DFT results

PET-OMat-S (machine-learned potential) gives tetragonal WAl2Cu (space group P4/mmm, No. 123) a bulk elastic modulus of 150 GPa.